Calculated properties

oxidative addition reaction Co(CO)3 + CH4 → CoH(CH3)(CO)3 in the gas phase
functional: ωB97X-D3(BJ)
remark: a species has a lower, rearranged form
Hirshfeld charge on the Co in the product: 0.02 e